First-principles data

| formula | space group | system | functional | result | lab value |
|---|---|---|---|---|---|
| InGa4N5 | R3m, #160 | - | DFT-LDA | lowest optical-branch frequency at the BZ center (negative for an imaginary mode) 66.86 cm⁻¹ | - |
| Ga2AlN3 | P3m1, #156 | - | MACE-MPA-0+D3(BJ) (machine-learned potential) | lowest optical-branch frequency at the BZ center (negative for an imaginary mode) 111.1 cm⁻¹ | - |
| hexagonal La2O3 | - | +1% biaxial strain parallel to (0001) | DFT (PBE) | lowest optical-branch frequency at the BZ center (negative for an imaginary mode) 97.65 cm⁻¹; average high-frequency dielectric constant 4.766 | unstrained La2O3 (P-3m1): electronic permittivity 4 (from refractive index squared) |
| SrCdSn2 | Amm2, #38 | - | PET-MAD-S 1.6 (machine-learned potential) | lowest optical-branch frequency at the BZ center (negative for an imaginary mode) 16.60 cm⁻¹ | - |